First-principles data

Q: What does HSE06-D3(BJ)//r2SCAN+rVV10 with a ωB97M-V cluster correction give for the etch step (*Si)(*SiH)SiF2 + H2O(g) → (*SiH)SiF2(OH) + *SiH (H2O breaking the Si-Si back bond; once the site has reacted with 1 HF) on H-terminated Si(110) (one H per surface Si atom) (periodic slab with a lateral area of 1.25 nm²) (remark: not checked against measurements)?
A: The adsorption energy E_ads before reaction (negative = exothermic) is -0.20 eV and the product energy minus the sum of the isolated reactant energies is -1.64 eV.

Task: estimate the r2SCAN+rVV10 result for the reaction O-H* + SiMe3(NMe2) → O-SiMe3* + HNMe2 (first ligand exchange) on dried amorphous SiO2, with strained, exposed Si and 1.4 free OH per nm² (1.45 nm² slab cell) (remark: not checked against measurements; a more strongly bound state lies off this path; one patch of a glass that a learned potential made).
Answer: E_ads before reaction (negative = bound) -1.01 eV